{"compound": "Mg2Cd2CaZnO6", "space_group": "Cm", "method": "LDA", "remark": "doubtful: it includes the strain energy of another functional's geometry", "E_mix (ref. MgCdZnO3 and MgCdCaO3, both Cm) [meV/atom]": 22.79}